Simulation summary

Ru$_2$PtCuAl$_2$ (Cmmm, orthorhombic), neutral aluminum monovacancy, 24-atom cell, chemical potentials of the pure elements; PBEsol; energy of formation 4.11 eV
Sr$_3$Mg$_9$Zn$_2$ (Immm, orthorhombic), neutral strontium monovacancy (17-fold site), 42-atom cell, chemical potentials of the pure elements; r²SCAN (remark: doubtful); energy of formation 1.55 eV
Co$_2$Pt$_6$Ni (Fmmm, orthorhombic), neutral nickel antisite on the cobalt site, 27-atom cell, chemical potentials of the pure elements; PBEsol; energy of formation 0.11 eV
Ga2STe2 (Imm2), neutral S interstitial, 35-atom cell, from the pure elements; HSE06 (remark: doubtful: it includes the strain energy of another functional's geometry); energy of formation 1.13 eV
Mg3Y3PtSi2 (P-62m), neutral Y-on-Mg antisite, 27-atom cell, from the pure elements; HSE06 (remark: doubtful: it includes the strain energy of another functional's geometry); energy of formation 0.37 eV
TiMn$_2$S$_6$ (P$\bar{3}$m1, trigonal), neutral titanium antisite on the manganese site, 36-atom cell, chemical potentials of the pure elements; rVV10; energy of formation -2.02 eV
Cs2UO2Cl4 (C2/m), neutral Cs vacancy, 36-atom cell, from the pure elements; r²SCAN (remark: doubtful: it includes the strain energy of another functional's geometry); energy of formation 6.05 eV
PtPd$_{14}$Cu (Amm2, orthorhombic), neutral oxygen interstitial defect, 48-atom cell, chemical potentials of the pure elements; HSE06 (remark: doubtful: it includes the strain energy of another functional's geometry); energy of formation 1.09 eV